Computed values

Within r2SCAN+rVV10, C9H16O5 (P2_1) is found to have an energy above hull of 193 meV/atom, a cohesive energy of 4.44 eV/atom and a density of 1.49 g/cm³.
Within r2SCAN+rVV10, Sr5P3 (C2/m) is found to have a volume of 30.5 Å³ per atom.
Within r²SCAN, Ba2AuZn (Amm2) is found to have a mean Bader charge (Ba) of 1.07 e, a mean Bader charge (Au) of -1.45 e and a mean Bader charge (Zn) of -0.70 e.
LaPaN2Te (I4mm) was studied in r²SCAN, where its shear modulus equals 39.7 GPa, its Young's modulus equals 103 GPa, its Poisson ratio equals 0.30, its density equals 8.25 g/cm³, its hydrostatic bulk modulus equals 82.9 GPa and its universal anisotropy index equals 3.2.